Calculations on Pt interstitial migration in zincblende InP (F-43m, No. 216) (neutral charge state) with r2SCAN meta-GGA yield a migration barrier (in all three dimensions) of 0.88 eV.